Computed values

[PBE0-D3(BJ)] gaseous ScCp3: dipole moment μ = 0.00 D, E(HOMO) = -5.31 eV, calculated HOMO–LUMO energy gap = 3.80 eV, zero-point vibrational energy = 664.6 kJ mol⁻¹, standard molar entropy S°_m(298 K) = 475 J/(mol K)
[ωB97M-V//ωB97X-D3(BJ)] gas-phase dissociation Si(OMe)3(OiPr)⁺ → Si(OMe)2(OiPr) + OCH3⁺ (rearranged) (remark: not checked against measurements): D(0 K) = 3.24 eV
[CCSD(T)//PBE0-D3(BJ)] gas-phase reaction CH3CHCO → CH2CHCO + H (remark: not checked against measurements): reaction enthalpy ΔrH at T = 298 K = 377.4 kJ mol⁻¹
[r2SCAN+rVV10 on rev-vdW-DF2 geometries] Y (single atom) / free-standing pristine 1L 1H-NbS2 (remark: not checked against measurements; noisy, as this method makes the sheet falsely magnetic): penetration barrier through the sheet from the landing site = 4.87 eV
[RPBE + transition-state theory with r2SCAN vibrations] Al-Ni compound Al3Ni [Pnma, no. 62], 0.2 at% Al above stoichiometry (remark: the same calculation in r2SCAN missed its lab check on diffusion in compounds; leaves out a mechanism that could be faster; a lower path may exist): activation energy for net-transport (non-tracer) diffusion of whole formula units along the c axis at 300 °C = 2.37 eV, lg(D∥c/(cm²/s)) for net, non-tracer transport of complete formula units, T = 100 °C = -33.6, lg(D∥c/(cm²/s)) for net, non-tracer transport of complete formula units, T = 300 °C = -22.5, lg(D∥c/(cm²/s)) for net, non-tracer transport of complete formula units, T = 400 °C = -19.4
[r2SCAN+rVV10] SiCl4 adsorbed on silicon (100)-(2×1) terminated with one F per dimer atom, 0.85 intact molecules per nm²: deformation energy of the surface = 0.08 eV, adsorbate strain energy (distortion/interaction analysis) = 0.01 eV, interaction energy of the deformed adsorbate and surface = -0.42 eV, ΔEc,nl on adsorption (nonlocal dispersion term) = -0.32 eV, ΔZPE_ads = 0.02 eV, harmonic wavenumber of the highest-frequency adsorbate mode = 614 cm^-1
[rev-vdW-DF2//r2SCAN+rVV10] hydroxylated α-Al2O3(0001) (15.3 bridging OH per nm²) with adsorbed Al2Cl6, 0.73 intact molecules per nm² (remark: not checked against measurements; partly dissociated, with a bond stretched by over 18%): binding energy to the surface (negative if bound) = -3.00 eV
[PBE0-D3(BJ)] the gas-phase reaction TiEt4 + H2S → TiEt3(SH) + C2H6: transition-state imaginary wavenumber (magnitude) = 635 cm^-1, transition-state S-H bond length (bond being broken) = 1.529 Å, transition-state Ti-C bond length (bond being broken) = 2.216 Å, d(C-H) of the forming bond in the transition state = 1.563 Å, d(Ti-S) of the forming bond in the transition state = 2.795 Å
[DFT-HSE06] O-substituted wurtzite AlN (anion-site fraction 6.25%) with compensating cation vacancies (cation-site fraction 2.08%), Al47N45O3 supercell, cell shape and volume relaxed to zero stress (remark: the same calculation in r2SCAN+rVV10 missed its lab check): electromechanical coupling coefficient k_t² = 7.0 %
[HSE06 on r2SCAN geometries] reduced-density amorphous InGaZnO4 (ρ = 5.24 g cm⁻³), O atom (bonded to 2 In and 1 Ga; 3.77 Å from the defect) at an O vacancy holding two H (charge +2; as one H on metal and a hydroxyl; the missing O was bonded to 2 Ga and 1 Zn; nearest metals Ga at 1.7 Å, Ga at 1.9 Å, In at 4.0 Å, Ga at 4.0 Å and Zn at 4.2 Å) (remark: such values missed their lab check; a learned potential made the glass): electric quadrupole coupling constant C_Q of the O-17 nucleus = 5.01 MHz
[HSE06-D3(BJ)//r2SCAN+rVV10] methylated a-SiO2 representing SiOCH, with surface densities of 2.8 nm⁻² for Si-CH3 and 1.4 nm⁻² for OH, (1,3-cyclohexadiene)(p-cymene)ruthenium adsorbed on a full inhibitor layer of bis(dimethylamino)dimethylsilane (bound by SiMe2(NMe2)2 + H* → SiC4H12N* + C2H7N; 0.7 per nm²), lateral cell area: 1.45 nm² (remark: not checked against measurements; one patch of a glass that a learned potential made; the slab may have a lower form): energy change on adsorption of the intact molecule (negative if bound) = -0.94 eV
[PBE0-D3(BJ)//ωB97X-D3(BJ)] F⁻ + RuCl3⁺ ion-pair channel of gas-phase RuFCl3 under electron impact (remark: not checked against measurements; a ground state's spin is unsure): thermochemical onset at 0 K = 9.39 eV
[transition-state theory on optB88-vdW//r2SCAN+rVV10] β-Si3N4(0001) with 6.0 OH and 6.0 NH per nm², 3-hexyne adsorbed, 1.50 nm² cell (remark: not checked against measurements; the slab has a lower form): Arrhenius Ea for molecular desorption at 250 °C = 0.64 eV, log10 of the first-order rate constant for molecular desorption in s⁻¹ at 150 °C = 9.2, log10 of the first-order rate constant for molecular desorption in s⁻¹ at 250 °C = 10.7, log10 of the first-order rate constant for molecular desorption in s⁻¹ at 350 °C = 11.7, log10 of the first-order rate constant for molecular desorption in s⁻¹ at 450 °C = 12.4
[DFT-r2SCAN] hcp Ru(0001) with a N coverage of 7.9 atoms/nm², randomly deposited and annealed, 2-sample average, 101 Å² lateral cell (remark: not checked against measurements): fraction of reflected electrons with conserved in-plane wavevector = 0.20, share of reflected electrons that change band = 0.60
[CCSD(T)//ωB97X-D3(BJ)] Cl⁻ + TiBr2⁺ ion-pair channel of gas-phase TiClBr2 under electron impact (remark: not checked against measurements): thermochemical onset at 0 K = 8.98 eV
[RPBE//r2SCAN+rVV10] Cl-covered Si(001)-2×1, reaction SiH4(g) + Cl* → SiH3* + HCl(g) (exchange with a surface group; the two bonds swap partners) at a surface Ge atom next to Si, 2.36 nm² cell (remark: not checked against measurements; other bonds change too): energy of reaction between isolated reactants and isolated products = 0.34 eV, energy of the adsorbed products relative to the separated reactants, before desorption = 1.23 eV
[transition-state theory on r2SCAN+rVV10] bare Mo(110) slab, reaction Ru(EtCp)2 → C14H17Ru* + H* (by C-H scission; Ru(EtCp)2 = bis(ethylcyclopentadienyl)ruthenium) at a full inhibitor layer of butanethiol (bound by BuSH → C4H9S* + ½ H2; 5.9 per nm²), 1.54 nm² supercell, gas pressure 10 Pa (remark: not checked against measurements; from a constrained structure, not a true saddle; the final products' energy is unknown; the inhibitors move aside, over an unknown barrier; with estimated vibrations): log10 of the site-normalised net rate (s⁻¹) at 150 °C, parallel reactions not considered = -47.9, log10 of the site-normalised net rate (s⁻¹) at 250 °C, parallel reactions not considered = -39.0, log10 of the site-normalised net rate (s⁻¹) at 350 °C, parallel reactions not considered = -33.0
[LAK with a full core hole on r2SCAN geometries] amorphous In-Ga-Zn oxide (In:Ga:Zn = 3:1:1), O atom (neighbours Ga at 1.87 Å (which has 4 O), In at 2.13 Å (5 O), In at 2.16 Å (5 O)), defect-free, quenched sample 4, 1 eV broadening, energy scale calibrated to ZnO's measured peak (remark: such values missed their lab check; a learned potential made the glass): oxygen K-edge XAS onset (0.25 Mb cross-section threshold) = 532.12 eV, O K-edge XAS intensity-weighted average energy (IWAE, 528–548 eV) = 538.64 eV, position of the 1st of 3 absorption peaks at the O K edge = 534.3 eV, hν at the 2nd of 3 O K-edge absorption maxima = 540.7 eV, O K-edge photoabsorption peak location (no. 3 of 3) = 547.2 eV
[DFT-PBEsol] B at the coincidence interface of Ru(0001) with bcc Ta(110), one solute atom per 0.76 nm², matched at 6:5 surface cells, rotated by 19.5°, Ta strained by 0.2% and -1.8% (remark: the same calculation in r2SCAN missed its lab check; an idealized interface, with no sites tried inside the Ta; the conductor would break within itself first): solute-induced change in the work of separation per solute atom in the Rice-Wang model, solute on the Ta side after fracture (negative = embrittling) = 0.17 eV
[PBE0-D3(BJ)//ωB97X-D3(BJ)] the gas-phase ion-pair formation e⁻ + Ta(NtBu)(NEtMe)2 → Ta(NEtMe)2⁺ (rearranged) + NtBu⁻ + e⁻ (remark: not checked against measurements; a ground state's spin is unsure): thermochemical onset at 0 K = 10.98 eV
[r2SCAN-D4//ωB97X-D3(BJ)] gas-phase ion-pair formation e⁻ + BMe(NH2)2 → B(NH2)2⁺ + CH3⁻ + e⁻ (remark: not checked against measurements): thermochemical onset at 0 K = 10.19 eV
[PBEsol ΔSCF on r2SCAN+rVV10 geometries] a-HfO2 with OH coverage of 6.7 nm⁻², surface O atom (bonded to H and 2 Hf, and to Si of the adsorbate; 1.8 Å below the adsorbate-free surface's top heavy atom) beside intact adsorbed Si(OEt)4, adsorption density 0.84 nm⁻² (remark: its lab check passed, but had no case like this; one small patch, and a learned potential made the glass; a bond of the surface opens): O 1s binding energy (referenced to the vacuum level of the adsorbate-free surface, calibrated to one measured line) = 537.23 eV, O 1s chemical shift referenced to the substrate's own O 1s line = 2.72 eV
[transition-state theory on r2SCAN+rVV10] bare W(110) slab, MoCl5 adsorbed on a full inhibitor layer of acetylacetone (enol) (bound by Hacac → C5H7O2* + ½ H2; 2.7 per nm²), less one molecule per cell,, 1.48 nm² supercell, gas pressure 10 Pa (remark: not checked against measurements; with estimated vibrations): common logarithm of the fraction of sites occupied by the intact molecule at equilibrium at 400 °C, disregarding reactions = 0.0
[rev-vdW-DF2] *CCHCHCHCO → *CCHCHCHC + *O over Rh(111) (remark: this method missed its lab check): activation energy from the adsorbed reactant = 1.38 eV
[ωB97M-V//PBE0-D3(BJ)] gas-phase reaction Nb2Cl10 → 2 NbCl5 (remark: not checked against measurements): enthalpy change of dissociation at 298 K = 55.2 kJ mol⁻¹
[optB88-vdW//rev-vdW-DF2] the reaction SiH2CH3* → SiHCH3* + H* on Si-terminated IrSi(011) (axes b < a < c) (remark: not checked against measurements): ΔEr (each adsorbed species calculated separately) = -0.23 eV
[PBE0-D3(BJ)//ωB97X-D3(BJ)] gas-phase dissociation SnEtCl2 → SnEtCl + Cl (remark: not checked against measurements): bond cleavage energy at 0 K = 2.71 eV
[DFT-HSE06] wurtzite ZnO [P63mc], Co on Zn's site (remark: less sure for a partly filled d or f shell; the host's gap may be too narrow; this method missed its lab check): (0/+) charge transition level above the VBM = 1.09 eV, (0/+) charge transition level below the CBM = 1.45 eV
[PBEsol on r2SCAN geometries] molybdenum silicide (MoSi2) [I4/mmm, no. 139], Ni impurity, chemical potentials bounded by the elemental phases or spontaneous vacancy formation, competing compounds not considered (remark: not checked against measurements; may not be converged with the cell's size; this route is in doubt): activation energy for interstitial diffusion at equilibrium under Mo-rich conditions, referenced to the most stable site = 4.51 eV, activation energy for interstitial diffusion at equilibrium under Si-rich conditions, referenced to the most stable site = 4.94 eV
[PBEsol + Boltzmann transport with a constant mean free path] calcium cobalt silicide (CaCoSi) [P4/nmm, no. 129], after r2SCAN structural relaxation (remark: the same calculation in r2SCAN missed its lab check; without dispersion, so weakly bound layers or chains may lie too far apart): effective carrier density derived from the magnitude of the averaged Hall coefficient at 295 K = 2.72 ×10²² cm⁻³, Hall mobility at 295 K divided by the mean free path in nm = 1.49 cm2/V·s
[PBE0-D3(BJ)] gas-phase reaction [ZnHI]2 → 2 ZnHI (remark: not checked against measurements): Δ_dissH(298 K) = 67.9 kJ mol⁻¹, reaction entropy at 298 K and 1 bar = 133 J/(mol K)
[DFT-HSE06] 3C-SiC [F-43m, no. 216], substitutional germanium on the carbon site (Ge_C): emission linewidth at 300 K for electron capture by the +1 charge state = 0.43 eV